DFT results

hydroxylated (101) face of α-cristobalite (SiO$_2$) bearing 4.9 Q³ silanols per nm², etch step (*O)2Si(OH)2 + HF(g) → (*O)SiF(OH)2 + *OH (HF breaking the Si-O back bond; once the site has reacted with 1 H2O), 1.63 nm² cell
functional: transition-state theory on HSE06-D3(BJ)//r2SCAN+rVV10
remark: r2SCAN+rVV10 missed its lab check on barriers
log10 of the rate of crossing the barrier in s⁻¹ (from the gas at 1 Torr, per free site, 25 °C): -12.3
log10 of the rate of crossing the barrier in s⁻¹ (from the gas at 1 Torr, per free site, 250 °C): -6.4
log10 of the rate of crossing the barrier in s⁻¹ (from the gas at 1 Torr, per free site, 600 °C): -3.2
log10 of the rate constant of crossing the barrier in s⁻¹ (from the adsorbed state, 25 °C): -12.0
log10 of the rate constant of crossing the barrier in s⁻¹ (from the adsorbed state, 250 °C): -1.8
log10 of the rate constant of crossing the barrier in s⁻¹ (from the adsorbed state, 600 °C): 3.5

Si(111) with one Cl on each top Si atom, etch step Cl2(g) → Cl (held as an anion, near the surface but with no covalent bond to it) + Cl (on its neighbour Si and the site's own Si), with the surface's Si-Si (the named bond) parted (the first reaction of Cl2 near the Si-Si back bond of (*Si)2SiCl2; once the site has reacted with 1 Cl2), 1.15 nm² cell
functional: transition-state theory on HSE06-D3(BJ)//r2SCAN+rVV10
remark: r2SCAN+rVV10 missed its lab check on barriers; an adsorbed atom starts beneath the surface; another bond may react more easily; includes the strain of a crowded layer
log10 of the rate of crossing the barrier in s⁻¹ (from the gas at 1 Torr, per free site, 25 °C): -17.8
log10 of the rate of crossing the barrier in s⁻¹ (from the gas at 1 Torr, per free site, 250 °C): -9.0
log10 of the rate of crossing the barrier in s⁻¹ (from the gas at 1 Torr, per free site, 600 °C): -4.2
log10 of the rate constant of crossing the barrier in s⁻¹ (from the adsorbed state, 25 °C): -11.3
log10 of the rate constant of crossing the barrier in s⁻¹ (from the adsorbed state, 250 °C): -1.4

otherwise H-covered Ge(110), reaction SnH4(g) → SnH3* + H* (dissociative adsorption) at two bonded surface atoms (bare Ge and bare Ge), 1.36 nm² cell
functional: transition-state theory on r2SCAN+rVV10
remark: this method missed its lab check on barriers
log10 of the rate of crossing the barrier in s⁻¹ (from the gas at 1 Torr, per free site, 300 °C): 3.1
log10 of the rate of crossing the barrier in s⁻¹ (from the gas at 1 Torr, per free site, 400 °C): 3.0
log10 of the rate of crossing the barrier in s⁻¹ (from the gas at 1 Torr, per free site, 500 °C): 3.0
log10 of the rate constant of crossing the barrier in s⁻¹ (from the adsorbed state, 300 °C): 9.3
log10 of the rate constant of crossing the barrier in s⁻¹ (from the adsorbed state, 400 °C): 9.8
log10 of the rate constant of crossing the barrier in s⁻¹ (from the adsorbed state, 500 °C): 10.1

β-Si$_3$N$_4$(0001) with a mixed termination of 6.0 NH$_2$ nm⁻² and 6.0 NH nm⁻², etch step (*N)2(*NH)Si(OCH3) + H2O(g) → (*N)2Si(OCH3)(OH)···*NH2 (H2O adding across the Si-N back bond (to *NH)), 1.50 nm² cell
functional: transition-state theory on rev-vdW-DF2//r2SCAN+rVV10
remark: r2SCAN+rVV10 missed its lab check on barriers
log10 of the rate of crossing the barrier in s⁻¹ (from the gas at 1 Torr, per free site, 25 °C): -21.2
log10 of the rate of crossing the barrier in s⁻¹ (from the gas at 1 Torr, per free site, 250 °C): -11.5
log10 of the rate of crossing the barrier in s⁻¹ (from the gas at 1 Torr, per free site, 600 °C): -6.2
log10 of the rate constant of crossing the barrier in s⁻¹ (from the adsorbed state, 25 °C): -18.3
log10 of the rate constant of crossing the barrier in s⁻¹ (from the adsorbed state, 250 °C): -5.6
log10 of the rate constant of crossing the barrier in s⁻¹ (from the adsorbed state, 600 °C): 1.2

Si$_{0.5}$Ge$_{0.5}$(100)-(2×1) surface, each dimer atom capped by one Cl, etch step (*Ge)(*GeCl)(*Si)SiCl + Cl2(g) → (*Ge)(*Si)SiCl2 + *GeCl2 (Cl2 breaking the Si-Ge dimer bond), 1.22 nm² cell
functional: transition-state theory on RPBE//r2SCAN+rVV10
remark: r2SCAN+rVV10 missed its lab check on barriers; a lower path may exist; one random arrangement of the alloy
log10 of the rate of crossing the barrier in s⁻¹ (from the gas at 1 Torr, per free site, 25 °C): -31.1
log10 of the rate of crossing the barrier in s⁻¹ (from the gas at 1 Torr, per free site, 250 °C): -16.9
log10 of the rate of crossing the barrier in s⁻¹ (from the gas at 1 Torr, per free site, 600 °C): -9.1

clean GaAs(001)-β2(2×4), reaction SiH4(g) → SiH3* + H* (dissociative adsorption) at the two atoms of one dimer (bare As and bare As), the dimer is a top one, 2.55 nm² cell
functional: transition-state theory on RPBE//r2SCAN+rVV10
remark: r2SCAN+rVV10 missed its lab check on barriers; a lower path may exist
log10 of the rate of crossing the barrier in s⁻¹ (from the gas at 1 Torr, per free site, 400 °C): -11.7
log10 of the rate of crossing the barrier in s⁻¹ (from the gas at 1 Torr, per free site, 550 °C): -8.9
log10 of the rate of crossing the barrier in s⁻¹ (from the gas at 1 Torr, per free site, 700 °C): -6.9

fluorinated α-Al2O3(0001), with 15.3 F per nm², ligand transfer F* + CCl4 → Cl* + CFCl3, which hands Cl to a top Al atom (originally bonded to 3 O and 3 F), 1.37 nm² cell
functional: transition-state theory on RPBE//r2SCAN+rVV10
remark: r2SCAN+rVV10 missed its lab check on barriers; a lower path may exist; a surface atom is also pulled from its site; the products lie above the transition state
log10 of the rate of crossing the barrier in s⁻¹ (from the gas at 1 Torr, per free site, 150 °C): -27.0
log10 of the rate of crossing the barrier in s⁻¹ (from the gas at 1 Torr, per free site, 250 °C): -21.2
log10 of the rate of crossing the barrier in s⁻¹ (from the gas at 1 Torr, per free site, 350 °C): -17.3

hydroxylated β-Ga2O3(010), with 5.8 terminal OH and 5.8 bridging OH per nm², reaction OH* + EtSH → SEt* + H2O (surface group's replacement), 1.37 nm² cell
functional: transition-state theory on r2SCAN+rVV10
remark: not checked against measurements; the products lie above the transition state
log10 of the rate of crossing the barrier in s⁻¹ (from the gas at 1 Torr, per free site, 300 °C): 4.2
log10 of the rate of crossing the barrier in s⁻¹ (from the gas at 1 Torr, per free site, 400 °C): 3.6
log10 of the rate constant of crossing the barrier in s⁻¹ (from the adsorbed state, 100 °C): 8.7
log10 of the rate constant of crossing the barrier in s⁻¹ (from the adsorbed state, 200 °C): 9.6
log10 of the rate constant of crossing the barrier in s⁻¹ (from the adsorbed state, 300 °C): 10.2
log10 of the rate constant of crossing the barrier in s⁻¹ (from the adsorbed state, 400 °C): 10.6